First-principles data

PET-OMat-S (machine-learned potential) run on Si-XII, substitutional arsenic dopant (site 2 of 2), 1 in 32 finished: substitutional energy = 0.15 eV
PBE+D3(BJ) run on ordered Ba0.75Sr0.25 (Fm-3m), (110)-oriented surface, 6.8 Å film (remark: doubtful: it includes the strain energy of another functional's geometry) finished: surface energy = 0.40 J/m²
DFT (PBEsol) run on ordered BiSbSe0.5Te2.5, two-dimensional crystal (remark: doubtful) finished: CBM depth below vacuum = 4.52 eV
DFT (PBEsol) run on TaAg3Se4 (P-43m) finished: V/N = 28.5 Å³ per atom
DFT (PBE) run on Hf2TaWC3 (R3m), Nb substituting for Ta, 1 in 4 finished: mean density of states in a window of roughly ±0.4 eV centred on EF = 0.466 states/eV per atom
DFT (PBEsol) run on ordered In0.5Ga0.5S0.5Te0.5 (Pmn2_1) finished: shear sound speed (polycrystalline) = 1.953 km s⁻¹, elastic-constant Debye temperature TD = 219.7 K
PW91 run on ZrSeTe (R3m), two-dimensional crystal, 1 layer (remark: doubtful) finished: ionization potential (IP) = 5.59 eV
MEAM (force field) run on TiN, (001)-oriented surface, 14.9 Å film finished: surface energy = 1.77 J/m²
DFT-LDA run on TaNbCN (R3m), neutral C vacancy, 28-atom cell finished: mean outward displacement of first-shell atoms from the defect site = -0.024 Å, greatest distance moved by any host atom = 0.055 Å
DFT (PBE) run on thortveitite (Sc2Si2O7), titanium on the scandium site, 1 in 6 finished: substitutional energy = 2.33 eV
PET-OMAD-S (machine-learned potential) run on HfTi3N2 (Amm2) finished: K0 = 194 GPa
PW91 run on GaLiS2 (P-3m1), (10-10)-oriented surface, 15.3 Å film finished: CBM depth below vacuum = 4.93 eV